According to r²SCAN, ZnPdTi6 (Pm-3) has an electrons per atom (filled shells, Ti 3d) of 3.0, a band centre from the Fermi level (filled shells, Ti 3d) of -1.23 eV, an electrons per atom (filled shells, Pd 4d) of 9.1, a band centre from the Fermi level (filled shells, Pd 4d) of -3.91 eV, an electrons per atom (filled shells, Zn 3d) of 9.9 and a band centre from the Fermi level (filled shells, Zn 3d) of -7.16 eV. At the r²SCAN level, Ni4TbAs2 (P42/mnm) shows an electrons per atom (filled shells, Tb 5d) of 2.5, an electrons per atom (filled shells, Ni 3d) of 8.9, a band centre from the Fermi level (filled shells, Ni 3d) of -1.95 eV, an electrons per atom (filled shells, As 4s) of 1.5, a band centre from the Fermi level (filled shells, As 4s) of -12.46 eV and an electrons per atom (filled shells, As 4p) of 3.8. At the r²SCAN level, BaCa6Mg6 (Immm) shows an electrons per atom (filled shells, Ba 5p) of 6.0 and a band centre from the Fermi level (filled shells, Ba 5p) of -14.41 eV. At the r2SCAN+rVV10 level, BaBi2F12 (P-1) shows an electrons per atom (filled shells, F 2p) of 5.6 and a band centre from the valence band top (filled shells, F 2p) of -1.16 eV. At the r²SCAN level, BaGaON (Pca21) shows an electrons per atom (filled shells, Ba 5p) of 5.9, a band centre from the valence band top (filled shells, Ba 5p) of -12.57 eV, an electrons per atom (filled shells, Ga 4s) of 0.7, a band centre from the valence band top (filled shells, Ga 4s) of -7.44 eV, an electrons per atom (filled shells, Ga 4p) of 1.0 and a band centre from the valence band top (filled shells, Ga 4p) of -3.47 eV. According to r²SCAN, ScY3Si2C (Immm) has an electrons per atom (filled shells, Y 4d) of 1.9, an electrons per atom (filled shells, Sc 3d) of 1.7, a band centre from the Fermi level (filled shells, Sc 3d) of -2.38 eV, an electrons per atom (filled shells, Si 3p) of 3.4, a band centre from the Fermi level (filled shells, Si 3p) of -2.00 eV and an electrons per atom (filled shells, C 2p) of 3.4. According to r²SCAN, Cs2RbFeC6N6 (P21/c) has an electrons per atom (filled shells, Cs 5p) of 6.0, a band centre from the valence band top (filled shells, Cs 5p) of -6.91 eV, an electrons per atom (filled shells, Rb 4p) of 6.0, a band centre from the valence band top (filled shells, Rb 4p) of -8.89 eV, an electrons per atom (filled shells, Fe 3d) of 6.6 and a band centre from the valence band top (filled shells, Fe 3d) of -2.15 eV. According to r²SCAN, Al3Pd4Mg2 (C2/m) has an electrons per atom (filled shells, Pd 4d) of 9.5, a band centre from the Fermi level (filled shells, Pd 4d) of -3.82 eV, an electrons per atom (filled shells, Al 3p) of 2.5 and a band centre from the Fermi level (filled shells, Al 3p) of -3.55 eV. At the r2SCAN+rVV10 level, La4N2TeSe2 (C2/m) shows an electrons per atom (filled shells, Te 5s) of 1.7, a band centre from the valence band top (filled shells, Te 5s) of -10.04 eV, an electrons per atom (filled shells, Te 5p) of 4.5, a band centre from the valence band top (filled shells, Te 5p) of -1.69 eV, an electrons per atom (filled shells, Se 4p) of 4.7 and a band centre from the valence band top (filled shells, Se 4p) of -1.62 eV. At the r²SCAN level, Ba6Ag3Au (P21/m) shows an electrons per atom (filled shells, Ba 5p) of 6.0, a band centre from the Fermi level (filled shells, Ba 5p) of -14.55 eV, an electrons per atom (filled shells, Ag 4d) of 9.9, a band centre from the Fermi level (filled shells, Ag 4d) of -4.97 eV, an electrons per atom (filled shells, Au 5d) of 9.8 and a band centre from the Fermi level (filled shells, Au 5d) of -4.53 eV. At the r2SCAN+rVV10 level, C15H14F2N2Si (P-1) shows an electrons per atom (filled shells, C 2p) of 2.9, a band centre from the valence band top (filled shells, C 2p) of -4.28 eV, an electrons per atom (filled shells, F 2p) of 5.6 and a band centre from the valence band top (filled shells, F 2p) of -4.68 eV. According to r²SCAN, BiTiGeO6 (P-31c) has an electrons per atom (filled shells, Bi 6s) of 1.5, a band centre from the Fermi level (filled shells, Bi 6s) of -8.75 eV, an electrons per atom (filled shells, Bi 6p) of 1.2, a band centre from the Fermi level (filled shells, Bi 6p) of -4.70 eV, an electrons per atom (filled shells, Ti 3d) of 1.9 and a band centre from the Fermi level (filled shells, Ti 3d) of -3.76 eV. At the r²SCAN level, Ga9Ir3Y2 (Cmcm) shows an electrons per atom (filled shells, Ga 4p) of 2.1 and a band centre from the Fermi level (filled shells, Ga 4p) of -3.94 eV. According to r²SCAN, Pd3GeSe (Pmc21) has an electrons per atom (filled shells, Pd 4d) of 9.2, a band centre from the Fermi level (filled shells, Pd 4d) of -3.48 eV, an electrons per atom (filled shells, Ge 4s) of 1.5, a band centre from the Fermi level (filled shells, Ge 4s) of -9.27 eV, an electrons per atom (filled shells, Ge 4p) of 2.5 and a band centre from the Fermi level (filled shells, Ge 4p) of -4.29 eV. At the r²SCAN level, β-LiAsSe2 shows an electrons per atom (filled shells, As 4s) of 1.8, a band centre from the valence band top (filled shells, As 4s) of -10.51 eV, an electrons per atom (filled shells, As 4p) of 2.9, an electrons per atom (filled shells, Se 4p) of 4.6 and a band centre from the valence band top (filled shells, Se 4p) of -2.29 eV. According to r²SCAN, YPdPt2Ge2 (P-3m1) has an electrons per atom (filled shells, Y 4d) of 2.0, a band centre from the Fermi level (filled shells, Y 4d) of -2.98 eV, an electrons per atom (filled shells, Pd 4d) of 9.3, a band centre from the Fermi level (filled shells, Pd 4d) of -3.40 eV, an electrons per atom (filled shells, Pt 5d) of 9.0 and a band centre from the Fermi level (filled shells, Pt 5d) of -4.10 eV. At the r2SCAN+rVV10 level, C5H10Cl2O2 (Cc) shows an electrons per atom (filled shells, C 2p) of 2.8, a band centre from the valence band top (filled shells, C 2p) of -4.56 eV, an electrons per atom (filled shells, H 1s) of 0.7, a band centre from the valence band top (filled shells, H 1s) of -5.34 eV, an electrons per atom (filled shells, O 2p) of 4.8 and a band centre from the valence band top (filled shells, O 2p) of -3.39 eV. At the r2SCAN+rVV10 level, PaBi3Tl3Se8 (R-3m) shows an electrons per atom (filled shells, Pa 6d) of 2.4, an electrons per atom (filled shells, Pa 5f) of 1.8, a band centre from the valence band top (filled shells, Pa 5f) of -1.00 eV, an electrons per atom (filled shells, Se 4p) of 4.5 and a band centre from the valence band top (filled shells, Se 4p) of -3.15 eV. According to r²SCAN, In2IrLa4 (C2/m) has an electrons per atom (filled shells, In 5s) of 1.2, a band centre from the Fermi level (filled shells, In 5s) of -5.21 eV, an electrons per atom (filled shells, In 5p) of 2.2 and a band centre from the Fermi level (filled shells, In 5p) of -1.13 eV. At the r2SCAN+rVV10 level, TlCs4SbCl12 (I41/amd) shows an electrons per atom (filled shells, Cs 5p) of 6.0, a band centre from the valence band top (filled shells, Cs 5p) of -6.14 eV, an electrons per atom (filled shells, Tl 6s) of 1.0, a band centre from the valence band top (filled shells, Tl 6s) of -5.35 eV, an electrons per atom (filled shells, Tl 6p) of 1.4 and an electrons per atom (filled shells, Sb 5s) of 1.3. At the r²SCAN level, Ti3Ni4Bi2Sb2 (I-42m) shows an electrons per atom (filled shells, Ti 3d) of 2.9, a band centre from the valence band top (filled shells, Ti 3d) of -1.88 eV, an electrons per atom (filled shells, Ni 3d) of 8.9, a band centre from the valence band top (filled shells, Ni 3d) of -2.22 eV, an electrons per atom (filled shells, Bi 6s) of 1.7 and a band centre from the valence band top (filled shells, Bi 6s) of -11.33 eV. According to r2SCAN+rVV10, NiYRbS3 (P21/m) has an electrons per atom (filled shells, Rb 4p) of 6.0, a band centre from the valence band top (filled shells, Rb 4p) of -10.52 eV, an electrons per atom (filled shells, Y 4d) of 1.8, an electrons per atom (filled shells, Ni 3d) of 8.6, a band centre from the valence band top (filled shells, Ni 3d) of -2.43 eV and an electrons per atom (filled shells, S 3p) of 4.9. At the r2SCAN+rVV10 level, Cu3La4Sb8 (I-42m) shows an electrons per atom (filled shells, Sb 5s) of 1.6, a band centre from the Fermi level (filled shells, Sb 5s) of -9.27 eV, an electrons per atom (filled shells, Sb 5p) of 3.5 and a band centre from the Fermi level (filled shells, Sb 5p) of -2.61 eV. According to r²SCAN, Ir3Te4Se2 (C2/m) has an electrons per atom (filled shells, Se 4p) of 4.3 and a band centre from the Fermi level (filled shells, Se 4p) of -3.92 eV.